At the PBE level, W2MoSi6 (C222, orthorhombic) ((001) biaxial strain, ε = +1.6%) shows an elastic strain energy of 8.206 meV per atom and a mean biaxial stress (tension positive) of 5.942 GPa.
According to PBEsol, W3Mo5 (C2, monoclinic) ((001) biaxial strain, ε = +1.2%) (remark: doubtful) has an elastic strain energy of 6.332 meV per atom.